Calculations on CH₄* -> CH₃* + H* on PtSi(011) with Si termination, in the b < a < c setting with r2SCAN+rVV10//rev-vdW-DF2 (remark: the same calculation in rev-vdW-DF2 missed its lab check) yield an activation barrier from the adsorbed reactant of 1.14 eV and an energy of the transition state relative to the gas-phase reactant of 0.98 eV. With LAK on r2SCAN geometries, we obtain for an O atom (bonded to 2 In and 2 Zn; 3.58 Å from the defect) at interstitial H (charge -1; as a hydroxyl; nearest metals Zn at 2.5 Å, In at 2.6 Å, Zn at 2.6 Å, In at 3.0 Å and Zn at 3.0 Å) in a-InGaZnO₄ at a low density of 4.75 g/cm³ (remark: such values missed their lab check; a learned potential made the glass; it may ionize in a larger cell; metals trap two of the electrons, and in HSE06 such forms are almost never as stable as charge +1) a quadrupole coupling C_Q of ¹⁷O of 2.90 MHz. Calculations on the reaction Al(CH3)3* → Al(CH3)2* + CH3* on Al/Ni-terminated NiAl(110) precovered with 7.5 CH3 per nm² (0.94 nm² cell) with harmonic transition-state theory on rev-vdW-DF2 (remark: this method missed its lab check on clean surfaces' barriers; the barrier may be too high, as the path starts above the reactants' lowest state; the saddle has no imaginary mode on a rigid slab; may be too fast, as any rise to the separated fragments isn't counted) yield a log10 of the forward rate constant in s⁻¹ (200 °C) of -2.6, a log10 of the forward rate constant in s⁻¹ (300 °C) of -0.4, a log10 of the forward rate constant in s⁻¹ (400 °C) of 1.1 and a log10 of the reaction probability per collision from the gas (300 °C, if the layer doesn't block it) of -12.6. Calculations on a Ga atom (bonded to 4 O; 2.23 Å from the defect) at an O vacancy (charge +2; the missing O was bonded to 1 In and 2 Ga; nearest metals Ga at 2.1 Å, In at 2.1 Å, Ga at 2.2 Å, Ga at 2.6 Å and Ga at 3.4 Å) in amorphous In-Ga oxide (In:Ga = 1:2) with LAK on r2SCAN geometries (remark: such values missed their lab check; a learned potential made the glass; includes a lasting rearrangement of the glass) yield a quadrupole coupling C_Q of ⁷¹Ga of 26.6 MHz. With HSE06, we obtain for Al on Si's site in a stack of amorphous SiO₂ between TiN(001) electrodes with 1.7 more O per nm² (at interface 1, 2.1 Å away from the last atomic plane of the electrode, bonded to 1×N and 3×O, 8.6×10¹³ cm⁻²) (remark: one site in one model) a number of Bader electrons that the electrode gains from the defect of -0.58 and a Bader charge of the Al atom of 2.55 e. With CCSD(T)//ωB97X-D3(BJ), we obtain for the gas-phase dissociative ionization e⁻ + IrH(PF3) → Ir(PF3)⁺ + H + 2 e⁻ (remark: not checked against measurements; includes a large, rough spin-orbit shift) a thermochemical threshold energy at 0 K of 11.23 eV. Calculations on an O atom (bonded to 3 Hf at 1.97 to 2.08 Å; 4.1 Å into the amorphous HfO2 from the electrode's outer plane) in a stack of amorphous HfO₂ sandwiched between Ti₃AlC(001) electrodes with r2SCAN ΔSCF (remark: atoms' shifts narrowly missed their lab check; one small model of the interface; the stack's own moments are left out; the shift's zero is unsure by a few tenths of an eV) yield a core-level O 1s binding-energy shift (relative to the mean line 3 to 5.5 Å from the metal in the amorphous HfO2) of -0.25 eV. Calculations on copper (Cu) in Fm3̄m (under uniaxial tension along [110], all other stress components relaxed) with r2SCAN yield a volume change (at 10% tensile strain) of 1.5 %. With HSE06 on r2SCAN geometries, we obtain for InGaZnO4 (R3m) with Mg on 11.1% of the Zn sites (1.4×10²¹ cm⁻³) (crystal with Ga and Zn in separate layers, periodic array of neutral dopants, at the undoped r2SCAN lattice, no spin-orbit coupling) (remark: not checked against measurements) a dopant scattering potential for electrons (rms matrix element times cell volume, between states 0.73 Å⁻¹ apart and 1.51 eV from the band edge) of 14 eV Å³. With B3LYP-D4/C-PCM, we obtain for the second transition state in the aqueous cleavage of the Ge-Ge bond of GeH2(OH)-GeH3 (a cluster model of germanium) by HF2⁻ (3 further explicit waters, etchant at 1 mol/L, direct path with no adduct; at this point: H transfer) a Ge-Ge distance (bond to the leaving group) of 3.977 Å and a magnitude of the imaginary frequency of 964 cm-1. With r2SCAN-D4/SMD//B3LYP-D4, we obtain for the aqueous cleavage of the Si-O bond of Si(OH)3-OSiH3 (a cluster model of SiO2) by H2F3⁻ (3 further explicit waters, etchant at 1 mol/L, an alternative to the lowest path found, associative path) (remark: this method missed its lab check) a Gibbs energy barrier at 25 °C (largest rise from the reactants or any minimum reached first) of 44.5 kJ/mol. Calculations on Sr-doped anatase TiO₂ with 1 Sr substituting for Ti and 1 oxygen vacancy per 16 formula units (min-energy config. found, stress = 0, SG Pm) with DD-PBE0 on r2SCAN+rVV10 geometries (remark: not checked against measurements) yield a calculated band gap of 3.50 eV.